Relaxed structures from a DFT study of Mg on C's site next to interstitial H in C (Fd-3m)

They can include metastable forms, forms that only their symmetry keeps from distorting, and reference structures, such as a clean host or a free molecule. Many lattices were held, and may come from another functional. Learned potentials proposed many of the starting structures, and made any amorphous part.

A supercell with the defect (215 C, 1 H and 1 Mg atoms, charge +1), relaxed in HSE06:
217
Lattice="0 0 10.6793 0 -10.6793 0 10.6793 0 0" pbc="T T T"
C 0.445 -10.235 0.442
C 3.999 -10.237 0.44
C 7.565 -10.237 0.441
C 2.221 -8.454 0.441
C 5.782 -8.454 0.443
C 9.348 -8.454 0.443
C 0.448 -6.671 0.442
C 4 -6.671 0.447
C 7.565 -6.671 0.444
C 2.224 -4.892 0.445
C 5.782 -4.889 0.447
C 9.348 -4.889 0.442
C 0.445 -3.113 0.443
C 4.002 -3.114 0.444
C 7.565 -3.11 0.44
C 2.223 -1.335 0.443
C 5.782 -1.338 0.439
C 9.347 -1.335 0.442
C 3.102 -9.347 1.322
C 6.673 -9.349 1.325
C 10.239 -9.344 1.329
C 1.341 -7.563 1.326
C 4.889 -7.564 1.33
C 8.46 -7.562 1.327
C 3.114 -5.782 1.336
C 6.676 -5.779 1.331
C 10.24 -5.779 1.327
C 1.335 -4.003 1.333
C 4.893 -4.004 1.335
C 8.456 -3.993 1.323
C 3.111 -2.226 1.332
C 6.673 -2.232 1.324
C 10.235 -2.223 1.332
C 4.888 -0.453 1.321
C 1.332 -0.446 1.332
C 8.456 -0.448 1.328
C 2.219 -10.237 2.218
C 5.777 -10.249 2.2
C 9.347 -10.236 2.219
C 0.461 -8.452 2.206
C 3.982 -8.456 2.202
C 7.57 -8.46 2.212
C 2.225 -6.671 2.221
C 5.783 -6.673 2.22
C 9.355 -6.668 2.209
C 0.447 -4.892 2.222
C 4.004 -4.894 2.225
C 7.569 -4.874 2.204
C 2.224 -3.115 2.222
C 5.782 -3.117 2.22
C 9.348 -3.112 2.219
C 7.567 -1.354 2.203
C 0.444 -1.335 2.222
C 4 -1.339 2.219
C 4.845 -9.367 3.063
C 1.336 -9.345 3.108
C 8.46 -9.343 3.105
C 3.109 -7.566 3.109
C 6.683 -7.57 3.086
C 10.268 -7.566 3.082
C 1.34 -5.78 3.11
C 4.896 -5.785 3.116
C 8.465 -5.744 3.074
C 3.114 -4.005 3.113
C 6.676 -4 3.109
C 10.24 -3.997 3.109
C 1.333 -2.225 3.111
C 4.888 -2.234 3.107
C 8.456 -2.228 3.109
C 3.102 -0.454 3.106
C 6.669 -0.488 3.071
C 10.235 -0.445 3.113
C 5.724 -8.507 3.934
C 7.571 -10.28 3.969
C 0.448 -10.235 4.002
C 3.982 -10.249 3.994
C 2.222 -8.454 4.001
C 9.386 -8.441 3.974
C 0.457 -6.668 3.998
C 3.999 -6.671 4.002
C 7.621 -6.624 3.954
C 2.225 -4.891 4.002
C 5.783 -4.889 4.003
C 9.355 -4.879 3.999
C 0.448 -3.112 4.001
C 4 -3.117 4.001
C 7.565 -3.114 4.001
C 5.776 -1.354 3.993
C 2.219 -1.339 4
C 9.348 -1.339 4.002
C 6.471 -9.623 4.676
C 8.643 -7.426 4.755
C 3.104 -9.35 4.891
C 10.244 -9.344 4.895
C 1.337 -7.562 4.892
C 4.861 -7.571 4.902
C 3.109 -5.779 4.896
C 6.682 -5.756 4.9
C 10.268 -5.752 4.896
C 1.341 -3.996 4.893
C 4.889 -3.999 4.895
C 8.46 -3.997 4.892
C 3.105 -2.232 4.891
C 6.673 -2.23 4.891
C 10.238 -2.227 4.893
C 4.854 -0.487 4.883
C 8.459 -0.458 4.898
C 1.335 -0.448 4.892
Mg 7.026 -8.024 5.358
C 5.754 -10.28 5.78
C 9.382 -10.269 5.796
C 2.221 -10.237 5.784
C 0.45 -8.454 5.784
C 3.988 -8.458 5.789
C 2.222 -6.671 5.785
C 5.723 -6.603 5.838
C 9.386 -6.645 5.77
C 0.461 -4.876 5.782
C 3.982 -4.871 5.787
C 7.57 -4.882 5.79
C 2.221 -3.111 5.784
C 5.782 -3.113 5.785
C 9.347 -3.112 5.784
C 3.985 -1.352 5.784
C 0.456 -1.345 5.784
C 7.565 -1.341 5.783
H 8.177 -8.779 6.11
C 1.336 -9.345 6.675
C 4.884 -9.342 6.673
C 3.104 -7.56 6.68
C 10.244 -7.565 6.674
C 1.336 -5.778 6.675
C 8.46 -5.775 6.673
C 4.844 -5.732 6.698
C 3.102 -3.992 6.677
C 6.673 -3.995 6.679
C 10.238 -3.999 6.674
C 1.338 -2.227 6.674
C 4.889 -2.226 6.675
C 8.457 -2.226 6.675
C 6.676 -0.455 6.672
C 10.259 -0.468 6.674
C 3.11 -0.447 6.674
C 8.566 -9.45 6.78
C 6.468 -7.344 6.956
C 7.568 -10.251 7.582
C 0.454 -10.238 7.569
C 4.001 -10.235 7.566
C 2.221 -8.454 7.568
C 5.754 -8.45 7.611
C 9.382 -8.466 7.6
C 0.447 -6.672 7.565
C 3.981 -6.663 7.579
C 7.571 -6.639 7.611
C 2.219 -4.888 7.567
C 5.776 -4.87 7.58
C 9.347 -4.889 7.566
C 0.445 -3.112 7.566
C 3.999 -3.109 7.567
C 7.565 -3.111 7.567
C 2.224 -1.335 7.566
C 5.782 -1.337 7.565
C 9.349 -1.341 7.566
C 3.109 -9.343 8.457
C 6.676 -9.342 8.465
C 10.259 -9.344 8.478
C 1.335 -7.562 8.458
C 4.853 -7.553 8.497
C 8.459 -7.568 8.468
C 3.101 -5.775 8.463
C 10.235 -5.783 8.454
C 6.669 -5.741 8.498
C 1.332 -4.001 8.455
C 4.887 -3.991 8.463
C 8.456 -3.998 8.458
C 3.112 -2.221 8.455
C 6.673 -2.223 8.456
C 10.236 -2.225 8.456
C 8.454 -0.458 8.468
C 1.337 -0.447 8.456
C 4.894 -0.444 8.453
C 2.224 -10.236 9.345
C 5.782 -10.234 9.347
C 2.219 -6.67 9.349
C 9.347 -6.671 9.349
C 0.444 -4.892 9.344
C 4 -4.889 9.349
C 2.223 -3.112 9.345
C 5.782 -3.108 9.348
C 9.347 -3.112 9.345
C 0.445 -1.335 9.344
C 4.002 -1.334 9.343
C 7.565 -1.34 9.349
C 9.349 -10.236 9.351
C 0.456 -8.454 9.355
C 3.985 -8.454 9.362
C 7.565 -8.453 9.351
C 5.776 -6.663 9.364
C 7.566 -4.873 9.363
C 1.338 -9.344 10.236
C 4.889 -9.344 10.236
C 8.457 -9.345 10.236
C 3.105 -7.561 10.242
C 6.672 -7.561 10.239
C 10.238 -7.562 10.236
C 1.333 -5.781 10.234
C 4.888 -5.776 10.244
C 8.456 -5.779 10.238
C 3.111 -4.001 10.236
C 6.672 -3.993 10.241
C 10.235 -4.002 10.232
C 1.334 -2.224 10.233
C 4.892 -2.223 10.233
C 8.455 -2.224 10.234
C 3.112 -0.446 10.231
C 6.674 -0.447 10.233
C 10.236 -0.447 10.235
